At the SCAN+rVV10 level, orthorhombic MoNbSe4 in Cmm2 shows a mean density of states in a window of roughly ±0.2 eV centred on E_F of 0.523 states/eV per atom.